- C9H15NOS [P-1]: DFT-HSE06 calculated electronic band gap 4.56 eV